DFT results

the reaction MoCp(CO)2(NO)* + O* → Mo(CO)2(NO)* + cyclo[CH(O)CHCHCHCH]* on Mo(110) precovered with 11.4 O per nm² (1.75 nm² cell) was studied in harmonic transition-state theory on RPBE//rev-vdW-DF2 (remark: the layer rearranges into a higher form than its reference, and a lower one may exist; the layer rearranges into a lower form than its reference; the layer has a lower arrangement that the search missed; the path's real top is probably higher; only an estimate, as no saddle converged; may be too fast, as any rise to the separated fragments isn't counted), where its log10 of the forward rate constant in s⁻¹ (200 °C, per site at unit coverages) equals -26.7, its log10 of the forward rate constant in s⁻¹ (300 °C, per site at unit coverages) equals -19.6 and its log10 of the forward rate constant in s⁻¹ (400 °C, per site at unit coverages) equals -14.5. Within harmonic transition-state theory on r²SCAN+rVV10//rev-vdW-DF2, the surface reaction Rh(CH2CHCH2)(CO)2(ads) → Rh(CO)2(ads) + CH2CHCH2(ads) on NH-covered Rh(111) (6.0 NH per nm²) (1.01 nm² cell) (remark: the same calculation in rev-vdW-DF2 missed its lab check on clean surfaces' barriers; the layer rearranges into a higher form than its reference, and a lower one may exist; the barrier may be too high, as the path starts above the reactants' lowest state; DFT didn't follow the whole path; the slab's lower magnetic state isn't used; may be too fast, as any rise to the separated fragments isn't counted) is found to have a log10 of the forward rate constant in s⁻¹ (200 °C) of -0.6, a log10 of the forward rate constant in s⁻¹ (300 °C) of 1.7 and a log10 of the forward rate constant in s⁻¹ (400 °C) of 3.2. Within harmonic transition-state theory on r²SCAN+rVV10//rev-vdW-DF2, the reaction CHCHCCHCO* → CHCHCCHC* + O* on Ir(100) (remark: the same calculation in rev-vdW-DF2 missed its lab check on barriers) is found to have a log10 of the forward rate constant in s⁻¹ (200 °C) of 1.0, a log10 of the forward rate constant in s⁻¹ (300 °C) of 2.9, a log10 of the forward rate constant in s⁻¹ (400 °C) of 4.3 and a log10 of the backward rate constant in s⁻¹ (300 °C, per site at unit coverages) of 4.2. Within harmonic transition-state theory on rev-vdW-DF2, the reaction of adsorbed CH3OH with adsorbed F to give adsorbed CH3O and adsorbed HF on Ru(0001) pre-covered with 11.8 F atoms per nm² (1.02 nm² cell) (remark: this method missed its lab check on clean surfaces' barriers; only an estimate, as no saddle converged) is found to have a log10 of the forward rate constant in s⁻¹ (200 °C, per site at unit coverages) of 2.7, a log10 of the forward rate constant in s⁻¹ (300 °C, per site at unit coverages) of 4.5 and a log10 of the forward rate constant in s⁻¹ (400 °C, per site at unit coverages) of 5.7.